{"formula": "SnGeTi2O6", "sg": "Pm", "xc": "HLE17", "hole mass (harmonic mean over directions) [m_e]": 2.333}
{"formula": "K2MgZnF6", "sg": "#225", "xc": "PBEsol", "remark": "doubtful", "hole mass (harmonic mean over directions) [m_e]": 4.600}
{"formula": "ZnAsSe2S", "sg": "#2", "xc": "r²SCAN+D4", "remark": "doubtful", "hole mass (harmonic mean over directions) [m_e]": 0.861}
{"formula": "Y3Sc2AlN6", "sg": "C2/m", "xc": "r2SCAN", "hole mass (harmonic mean over directions) [m_e]": 0.403}
{"formula": "As2S2Te", "sg": "#160", "xc": "r²SCAN+rVV10", "hole mass (harmonic mean over directions) [m_e]": 0.407}
{"formula": "CaPbWO6", "sg": "#149", "xc": "r2SCAN", "hole mass (harmonic mean over directions) [m_e]": 4.029}
{"formula": "Rb2PdO2", "sg": "#71", "xc": "MN15-L", "hole mass (harmonic mean over directions) [m_e]": 1.776}
{"formula": "KGaS3", "sg": "#36", "xc": "r2SCAN", "hole mass (harmonic mean over directions) [m_e]": 1.059}